Within RPBE, the point defect Fe_Mo in Mo (Im-3m) is found to have a local magnetic moment of the Fe defect atom along the cell's of 2.53 μB.

The point defect Fe_Ir in Ir (Fm-3m) was studied in RPBE, where its local magnetic moment of the Fe defect atom along the cell's equals 2.75 μB.

The point defect Fe_Si in TiSi2 (Fddd) (cell axes in order of increasing length a, b, c) was studied in RPBE, where its local magnetic moment of the Fe defect atom along the cell's equals 2.33 μB.

Fe on Al's site in CuAl2 (I4/mcm) was studied in RPBE, where its local magnetic moment of the Fe defect atom along the cell's equals 2.63 μB.